{"formula": "an adlayer of atomic N on Ir(111)", "case": "1.03 nm² cell", "xc": "RPBE//rev-vdW-DF2", "average formation energy per adsorbate with respect to N2 gas, 13.6 adsorbates/nm² [eV]": 1.14, "average formation energy per adsorbate with respect to N2 gas, 15.5 adsorbates/nm² [eV]": 1.29}
{"formula": "CH3O-covered Mo/Si-terminated tetragonal MoSi2(110)", "case": "simulation cell of 1.25 nm² in the surface plane", "xc": "RPBE//rev-vdW-DF2", "remark": "not checked against measurements; the surface itself rearranges", "ΔEf per adsorbate at θ = 9.6 nm⁻² (ref. CH4(g), H2O(g), H2(g)) [eV]": 1.52}